| crystal | symmetry | case | functional | remark | result |
|---|---|---|---|---|---|
| Ag-Al compound AgAl3 | C2/m, No. 12 | (001) face, film thickness 9.9 Å | vdW-DF-cx | doubtful | near-Fermi-level density of states (DOS, window half-width ≈ 0.2 eV) 0.364 states/eV per atom |
| rocksalt indium(III) phosphide | Fm-3m, No. 225 | (001) face, film thickness 11.1 Å | GGA-PBEsol | - | near-Fermi-level density of states (DOS, window half-width ≈ 0.2 eV) 0.518 states/eV per atom |
| 1T-titanium diselenide | - | freestanding sheet, 3 ML | rev-vdW-DF2 | - | near-Fermi-level density of states (DOS, window half-width ≈ 0.2 eV) 0.317 states/eV per atom |
| iron monoantimonide | P63/mmc, No. 194 | (11-20) face, film thickness 8.0 Å | GGA-PBEsol | - | near-Fermi-level density of states (DOS, window half-width ≈ 0.2 eV) 1.363 states/eV per atom; DOS spin polarization near EF -63.43 %; maximum atom-resolved spin moment 2.330 μ_B |
| tungsten ruthenium oxide (WRuO4) | Cmmm, No. 65 | - | GGA-PBEsol | - | near-Fermi-level density of states (DOS, window half-width ≈ 0.2 eV) 0.467 states/eV per atom |
| WMoSi4 | C2/m | (100) surface, 15.6 Å film | GGA-PBEsol | - | near-Fermi-level density of states (DOS, window half-width ≈ 0.2 eV) 0.309 states/eV per atom |
| Rh-Al compound RhAl3 | P4/mmm, No. 123 | (110) face, film thickness 10.1 Å | r²SCAN | - | near-Fermi-level density of states (DOS, window half-width ≈ 0.2 eV) 0.539 states/eV per atom |
| Pd-Zn compound PdZn | R-3m, No. 166 | (11-20) face, film thickness 8.5 Å | LDA | - | near-Fermi-level density of states (DOS, window half-width ≈ 0.2 eV) 0.357 states/eV per atom |
| Ta-V compound TaV4 | - | (110)-oriented slab, film thickness ~8 Å, {321}-oriented with respect to the parent cubic axes | GGA-PBEsol | - | near-Fermi-level density of states (DOS, window half-width ≈ 0.2 eV) 1.454 states/eV per atom |
| tin copper oxide (SnCuO2) | P4mm, No. 99 | - | PBE+U | - | near-Fermi-level density of states (DOS, window half-width ≈ 0.2 eV) 0.383 states/eV per atom; mean carrier speed at the Fermi energy 3.593 10⁵ m/s |
| iron | Fm-3m, No. 225 | (001) face, film thickness 3.4 Å | r²SCAN+rVV10 | doubtful | near-Fermi-level density of states (DOS, window half-width ≈ 0.2 eV) 2.342 states/eV per atom |
| Ce-Sn compound CeSn3 | Pm-3m, No. 221 | - | GGA-PBE | - | near-Fermi-level density of states (DOS, window half-width ≈ 0.2 eV) 1.440 states/eV per atom |